{"compound": "face-centered cubic gold", "system": "migration of the In_Au–v_Au pair, path: the lowest for long-range travel", "method": "RPBE", "migration energy ΔEm [eV]": 0.45}
{"compound": "ditungsten carbide", "space_group": "P-31m", "system": "interstitial Mg diffusion", "method": "r²SCAN", "remark": "not checked against measurements", "Em in the (001) plane [eV]": 1.21, "Em (3D) [eV]": 2.01, "dissolution energy of Mg at the rate-limiting saddle point (reference: bulk magnesium) [eV]": 6.87}
{"compound": "Ru₂Al₃", "space_group": "I4/mmm", "system": "Fe diffusing by the vacancy mechanism, on Ru's site, paired with a vacancy of Ru", "method": "r²SCAN", "remark": "not checked against measurements; an upper bound; activation energies built on it missed their lab check", "Em in the (001) plane [eV]": 3.30, "upper limit on the migration energy for diffusion in all three dimensions [eV]": 6.16, "peak energy of the highest impurity–vacancy exchange step, measured from the most strongly bound impurity–vacancy pair [eV]": 2.48}
{"compound": "Ni2Al3", "space_group": "P-3m1", "system": "Pt migration by the vacancy mechanism, on Ni's site, paired with a vacancy of Ni", "method": "RPBE on r2SCAN geometries", "remark": "not checked against measurements; activation energies built on it missed their lab check", "Em in the (001) plane [eV]": 2.47, "upper limit on the migration energy for diffusion in all three dimensions [eV]": 2.71, "peak energy of the highest impurity–vacancy exchange step, measured from the most strongly bound impurity–vacancy pair [eV]": 2.47}
{"compound": "Al₆Re", "space_group": "Cmcm", "system": "Reᵢ center", "method": "GGA-PBEsol", "remark": "the same calculation in r2SCAN missed its lab check on diffusion in compounds; a lower path may exist", "migration barrier along the a axis [eV]": 1.25, "activation energy for diffusion along a (formation + migration), stoichiometric crystal at 300 °C [eV]": 3.87, "migration barrier along b [eV]": 1.40, "b-axis diffusion activation energy, E_f + Em, stoichiometric crystal at 300 °C [eV]": 4.03, "migration energy along the c axis [eV]": 1.72, "activation energy for diffusion along c (formation + migration), stoichiometric crystal at 300 °C [eV]": 4.35}
{"compound": "nickel disilicide", "space_group": "Fm-3m", "system": "Rh diffusing by the vacancy mechanism, on Ni's site, paired with a vacancy of Ni", "method": "optB86b-vdW on r2SCAN geometries", "remark": "not checked against measurements; an upper bound; activation energies built on it missed their lab check", "Em (3D) [eV]": 3.69, "peak energy of the highest impurity–vacancy exchange step, measured from the most strongly bound impurity–vacancy pair [eV]": 3.32}
{"compound": "diffusion of the pair of substitutional P and a vacancy on Ru sites along the Σ7 (321)[-111] symmetric tilt grain boundary in CsCl-type RuAl", "method": "GGA-PBEsol", "remark": "not checked against measurements; the defect's lowest form includes an antisite, and might come apart; a path might leave an antisite behind", "migration energy along [-111] [eV]": 2.97, "migration energy along [1-45] [eV]": 2.97, "lowest-direction migration energy relative to bulk [eV]": 0.48, "migration barrier in the easiest direction minus the bulk's, plus the segregation energy [eV]": -2.22}
{"compound": "ZrSi2", "space_group": "Cmcm", "system": "Cd migration by the vacancy mechanism, on Si's site, paired with a vacancy of Si, axes c < a < b", "method": "RPBE on r2SCAN geometries", "remark": "not checked against measurements; activation energies built on it missed their lab check", "Em in the (010) plane [eV]": 1.07, "upper limit on the migration energy for diffusion in all three dimensions [eV]": 2.26, "peak energy of the highest impurity–vacancy exchange step, measured from the most strongly bound impurity–vacancy pair [eV]": 0.57}